First-principles data

fluorine substituting for oxygen in amorphous InGaZnO₄, at an O site originally bonded to Ga at 1.82 Å, In at 2.10 Å, In at 2.11 Å
functional: HSE06 (relaxed in HSE06)
remark: a learned potential made the glass; not checked against measurements; one site in one model; includes a lasting rearrangement of the glass
(+/-) charge transition level below the CBM: -0.82 eV